Simulation summary

Formula & System & Method & Remark & Result \\
\hline
freestanding (110)-oriented tetragonal HfO$_{2}$ (P42/nmc) thin film with a thickness of 6 cation layers & indices referred to a 3.6 × 3.6 × 5.2 Å cell, 1 O adsorbed as peroxide per 26 Å² surface cell on each side & r2SCAN+rVV10 & not checked against measurements; it may have no barrier to the lower form; only metastable & effective coordination number in cation layer 1 (counted from the surface, mean of both faces) 6.0; effective coordination number in cation layer 2 (counted from the surface, mean of both faces) 6.6; effective coordination number in cation layer 3 (counted from the surface, mean of both faces) 6.6 \\
a free-standing (001) film of 8 cation layers cut from monoclinic (P21/c) Hf0.5Zr0.5O2 & Hf and Zr in alternate planes, with 2 H2O taken up on each face per 27 Å² cell & r2SCAN+rVV10 & not checked against measurements; sensitive to the arrangement of H & effective coordination number in cation layer 1 (counted from the face with the higher vacuum level) 6.6; effective coordination number in cation layer 2 (counted from the face with the higher vacuum level) 6.7; effective coordination number in cation layer 3 (counted from the face with the higher vacuum level) 6.7; effective coordination number in cation layer 4 (counted from the face with the higher vacuum level) 6.7; effective coordination number in cation layer 5 (counted from the face with the higher vacuum level) 6.7; effective coordination number in cation layer 6 (counted from the face with the higher vacuum level) 6.7 \\
freestanding (111)-oriented monoclinic ZrO$_{2}$ (P21/c) thin film with a thickness of 5 cation layers & 1 O per face in a 49 Å² surface unit cell, each replaced with 2 F & r2SCAN+rVV10 & not checked against measurements & effective coordination number in cation layer 1 (counted from the surface, mean of both faces) 5.8; effective coordination number in cation layer 2 (counted from the surface, mean of both faces) 6.7; effective coordination number in cation layer 3 (counted from the surface, mean of both faces) 6.7 \\
(001)-oriented freestanding β-Ga$_{2}$O$_{3}$ (C2/m) film 3 cation layers thick & indices based on a 12.2 × 3.0 × 5.8 Å unit cell, bare surfaces & r2SCAN+rVV10 & not checked against measurements; it may have no barrier to the lower form; only metastable & effective coordination number in cation layer 1 (counted from the face with the higher vacuum level) 3.9; effective coordination number in cation layer 2 (counted from the face with the higher vacuum level) 4.9; effective coordination number in cation layer 3 (counted from the face with the higher vacuum level) 3.6 \\
freestanding (110)-oriented rutile GeO$_{2}$ (P42/mnm) film 4 cation layers thick & (2×1) surface cell of 36 Å², 4 H$_{2}$O adsorbed per side & r2SCAN+rVV10 & not checked against measurements & effective coordination number in cation layer 1 (counted from the surface, mean of both faces) 5.9; effective coordination number in cation layer 2 (counted from the surface, mean of both faces) 6.0 \\
free-standing (110) film of 5 cation layers cut from zinc blende (F-43m) AlN & indices based on a 4.4 × 4.4 × 4.4 Å unit cell, bare surfaces & r2SCAN+rVV10 & not checked against measurements & effective coordination number in cation layer 1 (counted from the surface, mean of both faces) 3.0; effective coordination number in cation layer 2 (counted from the surface, mean of both faces) 4.0; effective coordination number in cation layer 3 (counted from the surface, mean of both faces) 4.0 \\
free-standing (01-11) film of 6 cation layers cut from hexagonal (P-3m1) La2O3 & indexed using lattice constants 3.9 × 3.9 × 6.1 Å, uncoated, variable-cell relaxation in plane, as-cut area basis & r2SCAN+rVV10 & not checked against measurements & effective coordination number in cation layer 1 (counted from the surface, mean of both faces) 5.1; effective coordination number in cation layer 2 (counted from the surface, mean of both faces) 6.0; effective coordination number in cation layer 3 (counted from the surface, mean of both faces) 5.9 \\
freestanding corundum-type Al$_{2}$O$_{3}$ (α phase, R$\bar{3}$c) nanosheet with (10$\bar{1}$0) faces and a thickness of 12 cation layers & reference cell for hkl: 4.8 × 4.8 × 13.0 Å, adsorbate loading per face: 3 HF per 62 Å² & r2SCAN+rVV10 & not checked against measurements & effective coordination number in cation layer 1 (counted from the surface, mean of both faces) 4.6; effective coordination number in cation layer 2 (counted from the surface, mean of both faces) 5.5; effective coordination number in cation layer 3 (counted from the surface, mean of both faces) 5.6; effective coordination number in cation layer 4 (counted from the surface, mean of both faces) 5.8; effective coordination number in cation layer 5 (counted from the surface, mean of both faces) 5.8; effective coordination number in cation layer 6 (counted from the surface, mean of both faces) 5.8 \\
10-cation-layer free-standing (11$\bar{2}$0) slab of hexagonal wurtzite ZnO (P63mc) & biaxially strained by -2%, no adsorbates & r2SCAN+rVV10 & not checked against measurements & effective coordination number in cation layer 1 (counted from the surface, mean of both faces) 3.0; effective coordination number in cation layer 2 (counted from the surface, mean of both faces) 4.0; effective coordination number in cation layer 3 (counted from the surface, mean of both faces) 4.0; effective coordination number in cation layer 4 (counted from the surface, mean of both faces) 4.0; effective coordination number in cation layer 5 (counted from the surface, mean of both faces) 4.0 \\
freestanding (101)-oriented rutile SnO$_{2}$ (P42/mnm) film 6 cation layers thick & 1 × (2 N replacing 3 O) per surface in a 27 Å² cell & r2SCAN+rVV10 & not checked against measurements & effective coordination number in cation layer 1 (counted from the surface, mean of both faces) 4.3; effective coordination number in cation layer 2 (counted from the surface, mean of both faces) 5.9; effective coordination number in cation layer 3 (counted from the surface, mean of both faces) 6.0 \\
free-standing TiO$_{2}$(110) (α-PbO$_{2}$-type parent phase, Pbcn, No. 60, thickness of 2 cation layers) & indices based on a 4.5 × 5.5 × 4.9 Å unit cell, bare surfaces & r2SCAN+rVV10 & not checked against measurements & effective coordination number in cation layer 1 (counted from the surface, mean of both faces) 5.0 \\
freestanding MgO thin film with (110) surfaces and 10 cation layers derived from the Fm-3m rocksalt structure & unpassivated & r2SCAN+rVV10 & not checked against measurements & effective coordination number in cation layer 1 (counted from the surface, mean of both faces) 3.9; effective coordination number in cation layer 2 (counted from the surface, mean of both faces) 5.9; effective coordination number in cation layer 3 (counted from the surface, mean of both faces) 6.0; effective coordination number in cation layer 4 (counted from the surface, mean of both faces) 6.0; effective coordination number in cation layer 5 (counted from the surface, mean of both faces) 6.0 \\